Computed values

formula, space group, theory, enthalpy of formation [eV/atom]
Mg₂TeSe, "R3m, #160", HSEsol, -1.19